First-principles data

DFT-r2SCAN predicts that Ti4Ni2As3 (space group Amm2) has a nickel electric field gradient (Vzz) of 1.13 ×10²¹ V/m², a ηQ(Ni) of 0.37, a magnitude of e²qQ/h at the Ni site of 4.43 MHz and a frequency of the uppermost Ni NQR line of 2.26 MHz. DFT-r2SCAN predicts that Ni7SnAs2 (space group #139) has a tin electric field gradient (Vzz) of -3.16 ×10²¹ V/m², a ηQ(Sn) of 0.00, an arsenic electric field gradient (Vzz) of 2.31 ×10²¹ V/m², a ηQ(As) of 0.00, a magnitude of e²qQ/h at the As site of 17.4 MHz and a frequency of the uppermost As NQR line of 8.69 MHz.